DFT results

## Cu<sub>3</sub>Au (111) bonded to In<sub>2</sub>O<sub>3</sub> (11−20) (corundum structure)
r²SCAN+rVV10 results
interfacial separation: 1.56 Å

## monolayer MoTe<sub>2</sub>–amorphous Hf<sub>0.5</sub>Sc<sub>0.5</sub>O<sub>1.5</sub>N<sub>0.17</sub> interface
dielectric-dependent PBE0 results
remark: a learned potential made the glass; this method failed its lab check
theoretical band-gap energy of the gate insulator: 5.056 eV

## P-4m2 AlInP2(112) [zincblende (110)] on Pm-3m RbCaF3(110)
r²SCAN+rVV10 with HSE06 band edges results
ΔE<sub>v</sub> (AlInP<sub>2</sub> relative to RbCaF<sub>3</sub>): 4.90 eV
ΔE<sub>c</sub> (AlInP<sub>2</sub> relative to RbCaF<sub>3</sub>): -1.63 eV

## CrB<sub>2</sub>/4H-SiC (000-1) interface
DFT-r2SCAN results
interfacial energy: 1.74 J m⁻²